Within phonons alone in r²SCAN, at 300 K, SrAg12 in I4/mmm is found to have a r2SCAN electron mean free path at 300 K, including any spin-orbit correction of 18.4 nm and an intrinsic (phonon-limited) resistivity ρ at 300 K of 7.62 μΩ·cm.

Within DFT-r2SCAN, Ag₂ZnSiSe₃S(11-2) surface in Cm, No. 8 is found to have a surface energy γ of 0.38 J m⁻².